First-principles data

| crystal | space group | system | method | remark | substitutional energy [eV] |
|---|---|---|---|---|---|
| SiTa2 | I4/mcm, #140 | substitutional Mo impurity at the Si site, 1 in 8 | r²SCAN | - | 3.16 |
| CGe3Si3Sn | Pm, #6 | substitutional P impurity at the Ge site (site 3 of 6), 1 in 12 | HSE | - | -0.06 |
| Ca4NiO6 | R-3c | Pt substituting for Ni, 1 in 4 | HSE | doubtful: it includes the strain energy of another functional's geometry | 0.33 |
| Nb5Si3 | P63/mcm | Ge substituting for Si, 1 in 12 | SG4 | doubtful: it includes the strain energy of another functional's geometry | 0.40 |
| CGe7Si8 | Pmm2, #25 | substitutional Bi impurity at the Si site (site 4 of 6), 1 in 16 | HSE | - | 1.63 |
| L10 IrV | P4/mmm, #123 | substitutional Ni impurity at the Ir site, 1 in 16 | r²SCAN+rVV10 | - | 0.64 |
| Sc8SeSi3Te4 | R-3m, #166 | substitutional Mo impurity at the Sc site (next to 3 Si and 3 Te), 1 in 16 | r²SCAN+SOC | doubtful: it includes the strain energy of another functional's geometry | 3.04 |
| α-cristobalite GeO2 | P41212, #92 | substitutional Nb impurity at the Ge site, 1 in 8 | LDA | doubtful: it includes the strain energy of another functional's geometry | -1.74 |
| AlFr2Sb2 | C2/c, #15 | substitutional Pb impurity at the Al site, 1 in 6 | HSE | - | 0.27 |
| Cu4In3Sn | Pmm2, #25 | substitutional Ga impurity at the In site (site 2 of 3), 1 in 12 | HSE | doubtful: it includes the strain energy of another functional's geometry | 0.00 |
| Co2Ta | Fd-3m, #227 | substitutional Na impurity at the Co site, 1 in 16 | HSE | doubtful: it includes the strain energy of another functional's geometry | 0.55 |
| cubic double perovskite AlNbO6Sr2 | - | substitutional Ga impurity at the Al site, 1 in 4 | MS-B86bl | doubtful: it includes the strain energy of another functional's geometry | 3.29 |